First-principles data

| formula | symmetry | case | functional | result |
|---|---|---|---|---|
| Zn<sub>8</sub>AuPd<sub>3</sub> | C2/m, #12 | 197Au nuclear gamma resonance (NGR) spectrum | r²SCAN | quadrupole splitting (Au) -1.80 mm/s; field gradient Vzz (Au) -16.9 ×10²¹ V/m²; field gradient's asymmetry (Au) 0.01 |
| Co<sub>7</sub>Lu<sub>2</sub> | R-3m, #166 | - | r²SCAN | states at the Fermi level 0.77 per eV per atom |